Computed values

LiGaTeS (No. 33), temperature: 600, bands: hse06, carriers: electrons, doping: 19 by strained cells' levels (r2SCAN, without spin-orbit coupling) → deformation potential Ξ of the conduction band 1.3 eV
CsInI2 (R-3m), temperature: 600, bands: hse06, carriers: electrons, doping: 19 by strained cells' levels (r2SCAN, without spin-orbit coupling) → deformation potential Ξ of the conduction band 1.5 eV
Cu2TiSe3 (No. 12) by strained cells' levels (r2SCAN, without spin-orbit coupling) → deformation potential Ξ of the conduction band 1.2 eV
α-GeSe (Pnma) by strained cells' levels (r2SCAN, without spin-orbit coupling) → deformation potential Ξ of the conduction band 4.2 eV